Crystal, Space group, Case, Theory, Remark, Result
tetragonal Al7Co3Ni4, P4mm, "Fe dopant on an Al site (site 1 of 7), 7.14% Fe doping", r2SCAN, "doubtful: the cells may be in different spin or electronic states, so their differences needn't come from the stated change", electronic DOS in a window of about ±0.4 eV centered on the Fermi energy 0.460 states/eV per atom; M_tot per cell 6.934 μ_B
Pt2SSe3, P3m1, "neutral H interstitial, 24-atom cell", optB88-vdW, -, electronic DOS in a window of about ±0.4 eV centered on the Fermi energy 0.211 states/eV per atom
tetragonal NbPt9Zr2, P4/mmm, "neutral Nb antisite on the Pt site (site 2 of 4), calculated in a cell of 24 atoms", HSE06, -, electronic DOS in a window of about ±0.4 eV centered on the Fermi energy 0.375 states/eV per atom
β-AuTi3, -, -, r2SCAN+SOC, -, electronic DOS in a window of about ±0.4 eV centered on the Fermi energy 0.991 states/eV per atom
cubic In3Te4, P-43m, -, vdW-DF3-opt2, -, electronic DOS in a window of about ±0.4 eV centered on the Fermi energy 0.533 states/eV per atom
rhombohedral In3LaMgSr3, R3m, -, r2SCAN, -, "electronic DOS in a window of about ±0.4 eV centered on the Fermi energy 0.610 states/eV per atom; energy of mixing ΔE_mix (reference states: La4MgIn3 and Sr4MgIn3, both in space group R-3m) 11.60 meV atom⁻¹"
cubic La3OSc, Pm-3m, "neutral H in an interstitial position, calculated in a cell of 35 atoms", LDA, -, electronic DOS in a window of about ±0.4 eV centered on the Fermi energy 0.936 states/eV per atom
tetragonal Mg14ScY, P4/mmm, -, BEEF-vdW, -, electronic DOS in a window of about ±0.4 eV centered on the Fermi energy 0.529 states/eV per atom
L12 TaRh3, Pm-3m, "Cr substituting for Ta, 1 in 8", HISS, -, electronic DOS in a window of about ±0.4 eV centered on the Fermi energy 0.362 states/eV per atom; spin polarization P close to the Fermi level 5.53 %
tetragonal IrNi3Si4Zr2, P-4m2, "neutral Ir vacancy, calculated in a cell of 40 atoms", HSE06, -, electronic DOS in a window of about ±0.4 eV centered on the Fermi energy 0.264 states/eV per atom
orthorhombic Au3Pt, Pmmm, "neutral Pt antisite on the Au site (next to 8 Au and 4 Pt), calculated in a cell of 32 atoms", r2SCAN, -, electronic DOS in a window of about ±0.4 eV centered on the Fermi energy 0.432 states/eV per atom
monoclinic MoNb10, C2/m, "neutral Nb vacancy (site 4 of 5), calculated in a cell of 33 atoms", HSE03, -, electronic DOS in a window of about ±0.4 eV centered on the Fermi energy 1.128 states/eV per atom
PbFCl-type EuOCl, P4/nmm, "F substituting for O, 1 in 8", optPBE-vdW, -, electronic DOS in a window of about ±0.4 eV centered on the Fermi energy 1.827 states/eV per atom; spin polarization P close to the Fermi level 100 %; M_tot per cell 49 μ_B; largest atomic spin magnetic moment 6.127 μ_B
V7Ru, Im-3m, "neutral V vacancy (next to 8 V), 32-atom cell", PBEsol, -, electronic DOS in a window of about ±0.4 eV centered on the Fermi energy 1.214 states/eV per atom
orthorhombic AlGePt4Sc2, Amm2, "Ir dopant on a Pt site (next to 1 Al, 2 Ge, 4 Pt and 4 Sc), 1 out of 12", SOGGA, -, electronic DOS in a window of about ±0.4 eV centered on the Fermi energy 0.348 states/eV per atom
cubic Al15Rh16Sb, Fm-3m, -, r2SCAN+rVV10, -, electronic DOS in a window of about ±0.4 eV centered on the Fermi energy 0.455 states/eV per atom